Within r2SCAN+rVV10, an F atom (bonded to Si of the surface; F-surface Si 1.59 Å; one of 3 alike) of reacted SF6 (split into F2S (on N) and 4 × F (on Si)) on pristine β-Si3N4(0001) (0.67 nm⁻² coverage) (remark: the surface is metastable, as it has a lower form; other products may be lower) is found to have a height above the adsorbate-free surface's top heavy atom of -0.4 Å.
An F atom (in F5W; bonded to W; F-W 1.87 Å) of the adsorbed product of the step WF6 → WF5* + F* on bare GaAs (110) substrate (0.74 nm⁻² coverage) was studied in r2SCAN+rVV10 (remark: the product may have lower forms), where its height above the adsorbate-free surface's top heavy atom equals 3.0 Å.
An O atom (in C3NiO3; bonded to C; O-C 1.16 Å; one of 2 alike) of the adsorbed product of the step Ni(CO)4 → Ni(CO)3* + CO* on adsorbate-free Pt(111) (0.94 nm⁻² coverage) was studied in r2SCAN+rVV10 (remark: the program warned about the relaxation's electronic state; the product may have lower forms), where its height above the adsorbate-free surface's top heavy atom equals 3.0 Å.
A Hf atom (bonded to 3 N and 2 C, and to 2 O of the surface) of intact adsorbed HfCp(NMe2)3 on hydroxylated monoclinic HfO2(001) surface (7.6 bridging OH/nm²) (0.95 nm⁻² coverage) was studied in r2SCAN+rVV10 (remark: partly dissociated, with a bond stretched by over 18%; at best metastable, as a reacted form is lower), where its height above the adsorbate-free surface's top heavy atom equals 1.8 Å.
Within r2SCAN+rVV10, a C atom (in C4O4W; bonded to O and W, and to 3 Ta of the surface; C-O 1.40 Å, C-W 2.26 Å, C-surface Ta 2.10 to 2.38 Å; one of 2 alike) of the adsorbed product of the step W(CO)5* → W(CO)4* + CO* (earlier: W(CO)6 dissociates at its bond to CO) on adsorbate-free Ta(110) (0.81 nm⁻² coverage) (remark: the product may have lower forms) is found to have a height above the adsorbate-free surface's top heavy atom of 1.5 Å.
Within r2SCAN+rVV10, an O atom (bonded to C; O-C 1.14 Å) of intact adsorbed Ni(CO)4 on bare NiSi(010), in the setting Pnma, whose b is the shortest axis (coverage 0.89 per nm²) (remark: the thin slab distorts; the surface is metastable, as it has a lower form; partly dissociated, with a bond stretched by over 18%; at best metastable, as a reacted form is lower) is found to have a height above the adsorbate-free surface's top heavy atom of 5.1 Å.
Within r2SCAN+rVV10, a Cl atom (bonded to Si; Cl-Si 2.20 Å) of intact adsorbed Si2Cl6 on uncovered (100) face of Si0.5Ge0.5, reconstructed into asymmetric dimers with primitive (2×2) periodicity (0.82 nm⁻² coverage) (remark: one random arrangement of the alloy; at best metastable, as a reacted form is lower) is found to have a height above the adsorbate-free surface's top heavy atom of 1.2 Å.
A Cl atom (in Cl5W; bonded to W, and to Al of the surface; Cl-W 2.53 Å, Cl-surface Al 2.29 Å) of reacted WCl6 (split into Cl5OW (with O from the slab, on Al) and Cl (on Al)) on clean α-Al2O3(0001) (0.73 nm⁻² coverage) was studied in r2SCAN+rVV10 (remark: other products may be lower), where its height above the adsorbate-free surface's top heavy atom equals 2.6 Å.